isolated Ru adatom on single-layer WS2 by rev-vdW-DF2 (remark: the same calculation in r2SCAN+rVV10 missed its lab check on barriers) → Ed (hopping, easiest direction) 1.049 eV
clean NiSi(010) (Pnma setting, b the shortest axis), HfCl4 adsorbed on a full inhibitor layer of butanethiol (bound by BuSH → C4H9S* + H*; 4.4 per nm²), less one molecule per cell,, 1.13 nm² cell by rev-vdW-DF2//r2SCAN+rVV10 (remark: not checked against measurements; includes a rearrangement of the surface; the reference layer relaxed to a lower form; the slab has a lower form) → adsorption energy for molecular (undissociated) adsorption, negative if favorable -1.14 eV